Q: What does LDA give for a neutral As-site vacancy in Ga₆N₂P₃As (P3m1) (pure-element reservoirs, 48-atom supercell) (remark: doubtful: it includes the strain energy of another functional's geometry)?
A: The formation energy is 2.30 eV.

Task: estimate the r2SCAN result for the (0001) surface of Ta3Se4 (P63/m) (8.5 Å film).
Answer: density of states within about 0.2 eV of the Fermi level 0.729 states/eV per atom

Experiment gives ZnSe (F-43m) an electron affinity of 4.09 eV (approximate value).
Task: estimate the HSE06 result for a (112̄0) slab of zinc selenide ZnSe (R3m) (6.0-Å-thick slab).
Answer: electron affinity 3.30 eV

Task: estimate the OFR2 result for the Ca-Rh-In compound Ca₂RhIn₃ (R3̄m).
Answer: density of states within about 0.4 eV of the Fermi level 0.522 states/eV per atom

Task: estimate the BEEF-vdW result for Bi on the W site in scheelite-type BaWO₄ (sublattice concentration 1/4) (remark: doubtful: it includes the strain energy of another functional's geometry).
Answer: substitution energy 8.65 eV

Q: What does r2SCAN give for the Sc-Ni-Ga compound Sc₂NiGa (P4/mmm)?
A: The density of states within about 0.2 eV of the Fermi level is 0.547 states/eV per atom and the mean Fermi velocity is 4.248 10⁵ m/s.

Q: What does PBEsol give for La4FeOsRh2Si8 (Cm)?
A: The formation energy is -0.87 eV/atom.

Q: What does HSE06 give for a neutral Nb antisite on the Br site (site 1 of 3) in Cs₅Nb₂S₄Br₉ (Immm) (40-site supercell) (remark: doubtful: two programs disagree under PBEsol)?
A: The largest spin moment on one atom is 4.587 μB.

Task: estimate the HSE06 result for a (010) slab of Mn-Fe-Co compound MnFe₃Co (Cmmm) (9.9-Å-thick slab) (remark: doubtful).
Answer: work function 4.94 eV

Q: What does PET-MAD-S 1.6 (machine-learned potential) give for the (100) surface of Cs2Te3 (Immm) (8.8 Å film)?
A: The surface energy is 0.13 J/m2.

Q: What does rev-vdW-DF2 give for Se on the Te site in lanthanum bismuth telluride La₂BiTe (R3̄m) (sublattice concentration 1/7) (remark: doubtful: it includes the strain energy of another functional's geometry)?
A: The substitution energy is -0.62 eV.

Q: What does r2SCAN+SOC give for a (112̄0) slab of CdInAsS (R3m) (10.6-Å-thick slab)?
A: The theoretical band gap is 1.38 eV.